Computed values

4H-CSi, calcium substitutional on silicon (CaSi), 4H polytype, charge -1, spin 1/2, on the quasi-cubic site of Si, about Cs symmetry, nucleus: Si with 4 C at 1.86 to 1.90 Å, 1.86 Å from the atom with the most spin, mean of 3 alike / PBEsol on HSE06 geometries (remark: the isotropic part lacks core polarization) / Si-29 contact hyperfine constant: 16.2 MHz / anisotropic part b of the silicon-29 hyperfine interaction (where A∥ = a + 2b): 0.34 MHz
single Si atom on suspended single-layer h-BN containing a double vacancy, at the transition state for passing through / r²SCAN+rVV10 / highest harmonic vibrational frequency of the guest (sheet fixed): 537 cm-1 / wavenumber of the guest's 2nd highest vibration in the harmonic approximation (sheet immobilised): 509 cm-1 / harmonic vib. freq. of the guest (3rd highest, fixed host): 108 cm-1
O dangling bond (backed by two Hf) with F in place of the O near the interface of amorphous HfO2 on monolayer WS2, 1.4 Å into the amorphous HfO2 from interface 2 / HSE06+D3(BJ) (remark: one site in one model) / spin-only total magnetic moment of the supercell, charge state 0: 0.00 Bohr magnetons / distance from the F atom to its nearest bonded neighbor, Hf, in the 0 charge state: 2.056 Å / q_IAO(F), charge state 0: -0.53 e
homogeneous gas-phase silylation step SiBr4 + Si2Cl6 → SiBr3SiCl3 + SiBrCl3 / transition-state theory with Eckart tunneling on PW6B95-D3(BJ)//ωB97X-D3(BJ) (remark: not checked against measurements) / log10 of the bimolecular rate constant in cm³/(molecule·s) at 100 °C (high-pressure limit): -57.5 / log10 of the bimolecular rate constant in cm³/(molecule·s) at 200 °C (high-pressure limit): -48.6 / log10 of the bimolecular rate constant in cm³/(molecule·s) at 300 °C (high-pressure limit): -42.8 / log10 of the bimolecular rate constant in cm³/(molecule·s) at 400 °C (high-pressure limit): -38.7
a single Mo adatom on two layers of pseudomorphic Pd on W(110) / r²SCAN+rVV10 (remark: probably depends on the cell's size; the added element's arrangement is assumed) / shortest adatom–Pd bond length at the saddle point of the hop with the lowest activation energy: 2.31 Å / Δz from the clean surface's topmost atom, at the saddle point of the hop with the lowest activation energy: 0.50 Å / Bader partial charge at the lowest-barrier hop's transition state: 0.95 e / Hirshfeld spin moment (absolute value) of the diffusing adatom at the top of the lowest hopping barrier: 1.40 Bohr magnetons
diffusion of the interstitial B along the (101) twin boundary in MnP-type NiSi / r2SCAN meta-GGA (remark: not checked against measurements) / defect segregation energy, E_seg, from the NiSi bulk to the boundary (negative for attraction): -2.14 eV
anatase TiO2 (I41/amd) with Ce on 6.25% of the Ti sites (1.8×10²¹ cm⁻³), periodic array of neutral dopants, at the undoped r2SCAN lattice, no spin-orbit coupling / LAK on r²SCAN geometries (remark: not checked against measurements) / rms electron–impurity matrix element times supercell volume at momentum transfer 0.66 Å⁻¹, 0.12 eV from the band edge: 62 eV Å³
NiF2 in its bulk form (P42/mnm), etch reaction NiF2(s) + 2 HBr(g) → NiBr2(g) + 2 HF(g) / HSE06-D3(BJ)//r²SCAN+rVV10 (remark: only r2SCAN+rVV10 has a lab check's verdict) / net reaction energy per atom removed: 1.72 eV
amorphous In-Ga-O with In:Ga = 1:2, random O atom, defect-free / r²SCAN with half a core hole (remark: such values missed their lab check; a learned potential made the glass) / 1-sigma spread of the intensity-weighted mean energy of the O K-edge absorption over 64 sites: 0.37 eV / centroid of the O K-edge X-ray absorption spectrum between 528 and 548 eV, broadened by 1 eV, aligned to the experimental peak of ZnO and averaged over the 12 sites where O is coordinated by 3 Ga: 539.40 eV / normalized first moment of the O K-edge XAS (528 to 548 eV, 1 eV broadening, aligned to the measured ZnO peak), averaged across the 16 sites with bonds to 2 In and 1 Ga: 538.75 eV / normalized first moment of the O K-edge XAS (528 to 548 eV, 1 eV broadening, aligned to the measured ZnO peak), averaged across the 8 sites with bonds to 2 In and 2 Ga: 538.86 eV / normalized first moment of the O K-edge XAS (528 to 548 eV, 1 eV broadening, aligned to the measured ZnO peak), averaged across the 4 sites with bonds to 3 In and 1 Ga: 538.81 eV / normalized first moment of the O K-edge XAS (528 to 548 eV, 1 eV broadening, aligned to the measured ZnO peak), averaged across the 21 sites with bonds to 1 In and 2 Ga: 539.17 eV
bare iridium (111) substrate, band of the Mo-Cl stretch of Cl bonded to Mo (one mode per cell) at the reacting site after the step MoO2Cl2 → MoO2Cl* + Cl*, 1.0 nm² cell / DFT (PBEsol) (remark: the product may have lower forms) / mean bond distance of the stretching bonds: 2.246 Å
α-Al2O3 (R-3c), complex of a hafnium substitutional on aluminum and a lanthanum substitutional on aluminum (HfAl–LaAl), charge 0, spin 1/2, about C3 symmetry, nucleus: Hf with 6 O at 2.06 to 2.11 Å, part of the defect and with the most spin / HSE06 hybrid DFT / spin-up minus spin-down electron count in the atom's Voronoi cell: 0.534 electrons / l = 0 projected spin population in the atom's PAW sphere: 0.005 electrons / net p-electron spin within the atom's projector augmented-wave sphere: 0.003 electrons / integrated d spin density inside the atomic PAW sphere: 0.504 electrons
Al2O3/cation-terminated In0.5Ga0.5As(001), O atom (bonded to 3 Al at 1.75 to 1.84 Å; 1.7 Å from the defect's centre; 2.2 Å into the amorphous Al2O3 from the interface) at an O vacancy (charge +2; 1.7 Å into the amorphous Al2O3 from the interface) in a stack / PBEsol ΔSCF on HSE06 geometries (remark: atoms' shifts narrowly missed their lab check; one small model of the interface; the alloy is an ordered stand-in) / O 1s chemical shift from the average binding energy in the bulk-like region of the amorphous Al2O3 in the absence of the defect: 1.33 eV / initial-state contribution to the O 1s core-level shift relative to the mean line position inside defect-free amorphous Al2O3: 1.56 eV / O 1s final-state shift, referenced to the mean peak position in the interior of the pristine amorphous Al2O3: -0.23 eV
orthorhombic N5Ta3, scandium substitutional on tantalum (ScTa), on the 4c site with 6 N neighbours at a mean 2.08 Å / DD-RSH-CAM / nearest-neighbour Sc–N distance, charge state +3: 2.08 Å / Sc dopant offset from the lattice site at q = +3: 0.29 Å / nearest-neighbour Sc–N distance, charge state +2: 2.12 Å / Sc dopant offset from the lattice site at q = +2: 0.14 Å / nearest-neighbour Sc–N distance, charge state -2: 2.12 Å / Sc dopant offset from the lattice site at q = -2: 0.01 Å
an extra Mo atom in amorphous WO3, Fermi level at mid-gap / HSE06 on r²SCAN geometries (remark: not checked against measurements; a learned potential made the glass) / charge state with the lowest formation energy: 6 e
clean p(2×2)-reconstructed Si0.5Ge0.5(100) surface with asymmetric dimers, O atom (bonded to C, and to Si of the surface) of intact adsorbed HCOOH, coverage 0.82 per nm² / r²SCAN ΔSCF on r²SCAN+rVV10 geometries (remark: not checked against measurements; one random arrangement of the alloy; less sure, as electrons probably drifted into a level that the hole pulls down) / O 1s BE shift (reference: O attached to C in HCOOH vapor): -0.16 eV / final-state component ΔE_final of the O 1s shift from O bonded to C in HCOOH gas: -3.11 eV
monoclinic Ga2O3, complex of a zirconium substitutional on gallium and the gallium vacancy (ZrGa–VGa), on the Ga site with 4 O neighbours at a mean 1.84 Å and the Ga site with 4 O neighbours at a mean 1.84 Å, net spin 2 μB at charge +2 and 1 μB at charge +1 / DD-r²SCAN + one-dimensional multiphonon theory with HSE06 coupling (remark: the same atoms are lower as another defect; one charge is never the lowest (negative U); the pair isn't bound at some charges; the carrier changes its orbital on the way; one vibration describes it poorly; the host also self-traps holes; from an extrapolated curve; other routes probably dominate; the repulsion is overstated; such values missed their lab check badly, and real capture can be far faster) / direct NMP hole capture cross section, 300 K, charge state +1: 2.6e-20 cm²